First-principles data

compound  case  theory  remark  result
amorphous HfO₂ with 6.7×10¹⁴ OH/cm²  reaction O-H* + HfCl4 → O-HfCl3* + HCl at a full inhibitor layer of imidazole (bound by imidazole + OH* → C3H3N2* + H2O; 3.3 per nm²), cell footprint 1.19 nm²  ωB97M-V//r2SCAN+rVV10  not checked against measurements; an unconfirmed saddle; one patch of a glass that a learned potential made  ΔE‡ relative to the separated reactants -1.20 eV; activation energy from the adsorbed state 1.12 eV; change in transition-state energy on inhibition, inhibited minus uninhibited, most favourable site on each surface 0.40 eV
clean Cu(111) surface  HfCl4 adsorbed on a full inhibitor layer of acetic acid (bound by AcOH → C2H3O2* + ½ H2; 6.7 per nm²), cell footprint 1.48 nm²  transition-state theory on optB88-vdW//r2SCAN+rVV10  not checked against measurements; the inhibitors move aside, over an unknown barrier; with estimated vibrations  250 °C rate constant for desorption as the intact molecule, as log10(k/s⁻¹) 8.4; 350 °C rate constant for desorption as the intact molecule, as log10(k/s⁻¹) 9.7
O-precovered W(110) (θ = 0.5 ML, threefold hollows, 2×1 structure)  MoO2Cl2 adsorbed, cell footprint 1.13 nm²  r2SCAN+rVV10  a bond of the adsorbed molecule is much longer than in the gas  closest Mo···W contact, Mo of the molecule to W of the surface 2.63 Å; closest O···W contact, O of the molecule to W of the surface 2.08 Å; closest Mo···O contact, Mo of the molecule to O of the surface 2.23 Å; percentage elongation of the most stretched Mo-O bond of the adsorbate 24 %; sum of the Bader net atomic charges over the adsorbed molecule -1.37 e
pristine TiN(100)  reaction MoCl5 → MoCl4* + Cl* at a full inhibitor layer of 1,3-diisopropylimidazol-2-ylidene (bound by IiPr → C9H15N2* + ½ H2; 1.7 per nm²), 1.78 nm² supercell, gas pressure 10 Pa  transition-state theory on rev-vdW-DF2//r2SCAN+rVV10  not checked against measurements; its electronic state is in doubt; no saddle was found; the products lie above the transition state; with estimated vibrations  log10 of the site-normalized forward reaction rate in s⁻¹ at 400 °C, treating the reaction as irreversible 4.1
amorphous SiO₂ with 4.1×10¹⁴ OH/cm²  reaction C2F3O2* + H2O → CF3COOH + OH* at a full inhibitor layer of CF3COOH (bound by CF3COOH + OH* → C2O2F3* + H2O; 3.4 per nm²), cell footprint 1.45 nm²  optB88-vdW//r2SCAN+rVV10  r2SCAN+rVV10 missed its lab check on layers' densities and losses; an unconfirmed saddle; one patch of a glass that a learned potential made; the slab has a lower form  activation energy from the adsorbed state 0.74 eV; ΔE‡ relative to the separated reactants 0.16 eV
bare Ru(0001)  reaction Hf(MeCp)2Me2 → HfC7H10* + C6H7* + CH3* (in which further bonds part too; Hf(MeCp)2Me2 = dimethylbis(methylcyclopentadienyl)hafnium), 1.57 nm² cell  optB88-vdW//r2SCAN+rVV10  r2SCAN+rVV10 missed its lab check on barriers; a higher saddle may lie on the way; a lower path may exist; other bonds change too; the adsorbed molecule has a nearly broken bond; the saddle may be that of another motion  activation energy from the adsorbed state 0.07 eV